First-principles data

- O_i near the a-SiO2/a-InGaZnO4 interface, defect 5.7 Å deep in amorphous InGaZnO4 from interface 1, attached to 1 In, 1 O and 1 Zn when its charge is +2, to 2 Ga, 1 In and 1 Zn when it is -2: HSE06 (remark: one site in one model; a metastable level; not converged with the cell's size; an unsure charge correction; its depth differs with its charge; this method missed its lab check) Et − Ev (+2/+1), a-InGaZnO4 1.53 eV, (+2/+1) charge transition level below the CBM of amorphous InGaZnO4 1.09 eV, Et − Ev (+2/+1), a-SiO2 2.71 eV, (+2/+1) charge transition level below the CBM of amorphous SiO2 4.76 eV